Hf-Zr compound Hf$_3$Zr$_2$ (No. 63) | r2SCAN | Hf 5d contribution to N(E$_F$) in states per eV per Hf atom: 0.58 | Zr 4d contribution to N(E$_F$) in states per eV per Zr atom: 0.63
Y3PdPt8 (R3m) | r2SCAN | Y 4d contribution to N(E$_F$) in states per eV per Y atom: 0.64 | Pd 4d contribution to N(E$_F$) in states per eV per Pd atom: 0.33 | Pt 5d contribution to N(E$_F$) in states per eV per Pt atom: 0.58
Ir2PdZn6 (P-31m) | r2SCAN | Ir 5d contribution to N(E$_F$) in states per eV per Ir atom: 0.53 | Pd 4d contribution to N(E$_F$) in states per eV per Pd atom: 0.12 | Zn 3d contribution to N(E$_F$) in states per eV per Zn atom: 0.007
lanthanum rhodium tin antimonide (LaRh$_2$SnSb) (No. 129) | r2SCAN | Sb 5p contribution to N(E$_F$) in states per eV per Sb atom: 0.36